Calculations on the gas-phase dissociation Si(SiH3)Cl → SiCl + SiH3 with CCSD(T)//ωB97X-D3(BJ) (remark: not checked against measurements) yield a BDE(0 K) of 2.42 eV. With r2SCAN-D4//ωB97X-D3(BJ), we obtain for the gas-phase dissociation LaCl2(OiPr) → LaCl2 + OiPr (remark: not checked against measurements) a BDE(0 K) of 4.82 eV. With PBE0-D3(BJ)//ωB97X-D3(BJ), we obtain for the gas-phase bond fission of SnHI yielding SnI + H (remark: not checked against measurements) a BDE(0 K) of 2.38 eV. With ωB97M-V//ωB97X-D3(BJ), we obtain for the gas-phase dissociation EtCHO → C2H5 + HCO (parent molecule: propanal) (remark: not checked against measurements) a BDE(0 K) of 3.54 eV. Calculations on the gas-phase dissociation SiH(NH2)2 → Si(NH2)2 + H with PBE0-D3(BJ)//ωB97X-D3(BJ) (remark: not checked against measurements) yield a BDE(0 K) of 1.77 eV. With B2GP-PLYP-D3(BJ)//ωB97X-D3(BJ), we obtain for the gas-phase dissociation XeF → Xe + F (remark: not checked against measurements) a BDE(0 K) of 0.12 eV. With PBE0-D3(BJ)//ωB97X-D3(BJ), we obtain for the gas-phase dissociation AcOMe → OAc + CH3 (parent molecule: methyl acetate) (remark: not checked against measurements) a BDE(0 K) of 3.53 eV. Calculations on the gas-phase dissociation B(SMe)3 → B(SMe)2 + SMe with PBE0-D3(BJ)//ωB97X-D3(BJ) (remark: not checked against measurements) yield a BDE(0 K) of 4.12 eV. With r2SCAN-D4//ωB97X-D3(BJ), we obtain for the gas-phase bond fission of SnCl3(OSiH3) yielding SnCl2(OSiH3) + Cl (remark: not checked against measurements) a BDE(0 K) of 3.51 eV. With PBE0-D3(BJ)//ωB97X-D3(BJ), we obtain for the gas-phase bond fission of ZrCl(NH2)2 yielding Zr(NH2)2 + Cl (remark: not checked against measurements; a ground state's spin is unsure) a BDE(0 K) of 5.48 eV. Calculations on vapor-phase Al(NCO) splitting into one aluminum atom and NCO with r2SCAN-D4//ωB97X-D3(BJ) (remark: not checked against measurements) yield a BDE(0 K) of 5.14 eV. With ωB97M-V//ωB97X-D3(BJ), we obtain for the gas-phase dissociation nPrCOOH → CH3CH2CH2CO + OH (parent molecule: butyric acid) (remark: not checked against measurements) a BDE(0 K) of 4.65 eV. Calculations on the gas-phase dissociation ZrF3(NMe2) → ZrF3 + NMe2 with r2SCAN-D4//ωB97X-D3(BJ) (remark: not checked against measurements) yield a BDE(0 K) of 3.68 eV. With PBE0-D3(BJ)//ωB97X-D3(BJ), we obtain for the gas-phase dissociation GeCl2(py) → GeCl2 + pyridine (py: pyridine) (remark: not checked against measurements) a BDE(0 K) of 1.01 eV. Calculations on the gas-phase dissociation BMe2(O2CH) → BMe2 + O2CH with ωB97M-V//ωB97X-D3(BJ) (remark: not checked against measurements) yield a BDE(0 K) of 5.79 eV. With ωB97M-V//ωB97X-D3(BJ), we obtain for the gas-phase dissociation Te(iPr)Cl → Te(iPr) + Cl (remark: not checked against measurements; a structure keeps a stray imaginary mode) a BDE(0 K) of 2.68 eV. With r2SCAN-D4//ωB97X-D3(BJ), we obtain for the removal of OH from gaseous Ta(OH)3 to leave Ta(OH)2 (remark: not checked against measurements; a ground state's spin is unsure) a BDE(0 K) of 5.14 eV. Calculations on the gas-phase dissociation Rh(Me-amd)(C2H4) → Rh(C2H4) + Me-amd (Me-amd: N,N'-dimethylacetamidinato) with ωB97M-V//ωB97X-D3(BJ) (remark: not checked against measurements) yield a BDE(0 K) of 3.05 eV. With ωB97M-V//ωB97X-D3(BJ), we obtain for the gas-phase dissociation SiF3(NEtMe) → SiF2(NEtMe) + F (remark: not checked against measurements) a BDE(0 K) of 7.01 eV. Calculations on the gas-phase dissociation BMeCl → BMe + Cl with PBE0-D3(BJ)//ωB97X-D3(BJ) (remark: not checked against measurements) yield a BDE(0 K) of 4.37 eV. Calculations on the gas-phase dissociation CH2(SiMe3)2 → (CH3)3SiCH2Si(CH2)(CH3)2 + H (parent molecule: bis(trimethylsilyl)methane) with r2SCAN-D4//ωB97X-D3(BJ) (remark: not checked against measurements) yield a BDE(0 K) of 4.09 eV. With ωB97M-V//ωB97X-D3(BJ), we obtain for the gas-phase dissociation GeMe(OMe)2 → GeMe(OMe) + OCH3 (remark: not checked against measurements) a BDE(0 K) of 2.03 eV. Calculations on the gas-phase dissociation SeMeCl → SeMe + Cl with B2GP-PLYP-D3(BJ)//ωB97X-D3(BJ) (remark: not checked against measurements) yield a BDE(0 K) of 2.54 eV. Calculations on the removal of NCO from gaseous HfCl3(NCO) to leave HfCl3 with B2GP-PLYP-D3(BJ)//ωB97X-D3(BJ) (remark: not checked against measurements) yield a BDE(0 K) of 5.62 eV. With ωB97M-V//ωB97X-D3(BJ), we obtain for the gas-phase bond fission of Ti(SiH3)Cl3 yielding Ti(SiH3)Cl2 + Cl (remark: not checked against measurements) a BDE(0 K) of 4.14 eV. Calculations on the gas-phase dissociation Sb(SiMe3)2 → Sb(SiMe3) + SiMe3 with ωB97M-V//ωB97X-D3(BJ) (remark: not checked against measurements) yield a BDE(0 K) of 2.59 eV. Calculations on the removal of OH from gaseous Pb(OH)3 to leave Pb(OH)2 with r2SCAN-D4//ωB97X-D3(BJ) (remark: not checked against measurements) yield a BDE(0 K) of 1.09 eV. With r2SCAN-D4//ωB97X-D3(BJ), we obtain for the gas-phase dissociation GeH2(OMe2) → GeH(OMe2) + H (remark: not checked against measurements) a BDE(0 K) of 2.93 eV. Calculations on the gas-phase dissociation HfCpH → HfH + Cp with CCSD(T)//ωB97X-D3(BJ) (remark: not checked against measurements; a ground state's spin is unsure; a structure keeps a stray imaginary mode) yield a BDE(0 K) of 4.50 eV. With B2GP-PLYP-D3(BJ)//ωB97X-D3(BJ), we obtain for the gas-phase bond fission of CoCl(CO) yielding Co(CO) + Cl (remark: not checked against measurements) a BDE(0 K) of 4.90 eV. Calculations on the gas-phase dissociation InH3(NCMe) → InH2(NCMe) + H (NCMe: acetonitrile) with r2SCAN-D4//ωB97X-D3(BJ) (remark: not checked against measurements) yield a BDE(0 K) of 3.02 eV. With CCSD(T)//ωB97X-D3(BJ), we obtain for the gas-phase bond fission of MoH2F3 yielding MoH2F2 + F (remark: not checked against measurements; a ground state's spin is unsure) a BDE(0 K) of 4.38 eV.